DFT results

Stillinger-Weber (force field) predicts that Zn5Se2Te3 (R3m) has a modulus of rigidity (Hill average) of 30.18 GPa, a polycrystalline Young's modulus (Hill) of 79.61 GPa, an elastic constant C11 of 123.2 GPa, an elastic constant C12 of 57.74 GPa, an elastic constant C13 of 47.02 GPa and an elastic constant C33 of 112.1 GPa.
GGA-PBE gives MoNbTi2O8 (C2/m) (-3% biaxial strain in the (010) plane, other dimensions held) a magnetic moment per atom of 0.15 μB per atom.
GGA-PBE gives InAlN2 (P3m1) a mean atomic volume of 13.2 Å³/atom.
GGA-PBEsol predicts that InBAsSb (Pmm2) (+1% biaxial strain in the (001) plane) has a cell parameter a of 3.463 angstrom, a b of 4.088 angstrom, a mass per unit volume of 5.983 g/cc, an average distance from each atom to its closest neighbor of 2.285 angstrom, a minimum first-shell coordination distance d_min of B of 2.079 angstrom and a longest B–neighbour distance in the first coordination sphere of 2.079 angstrom.